First-principles data

compound  symmetry  method  lattice mismatch strain on Si(111) (best symmetry-preserving match) [%]  misfit strain for the best simple symmetry-preserving match to Si(111) [%]  ε_misfit on Si(111) (best simple lattice match) [%]
hexagonal GaAsO4  P6_222  r²SCAN  17.9  23.2  23.2